Calculations on the (101) surface of Ti2MoGa2 (P4/mbm) (12.1 Å film) with HSE06 yield a work function of 3.95 eV. With LDA, we obtain for tetragonal AuNi$_2$Hf$_2$(100) surface (P4/mbm) (3.5 Å thin film) a work function of 4.26 eV.